Simulation summary

r²SCAN+rVV10 gives titanium substituting for cadmium (Ti_Cd) in Mg₃CdTe₄ in P4̄3m, no. 215 (atomically ordered alloy) a Q_Bader(Ti), q = +2 of 1.57 e, a Q_Bader(Ti), q = +1 of 1.48 e and a Q_Bader(Ti), q = 0 of 1.25 e. r²SCAN+rVV10 predicts that a top Ti atom (originally bonded to 5 O) carrying 3 CH3COO (the surface has 3 H on its O atoms) on anatase TiO₂(101) without adsorbates (simulation cell with a 1.55 nm² cross-section parallel to the surface) (remark: a state may be metastable) has a Bader atomic charge of Ti of 2.36 e, a total ligand charge by Bader partitioning of -1.97 e, a displacement of the Ti atom toward the vacuum of 0.32 Å, a bond length from the Ti atom to its nearest bonded surface atom of 1.90 Å and a number of bonds still linking the Ti atom to the surface of 4.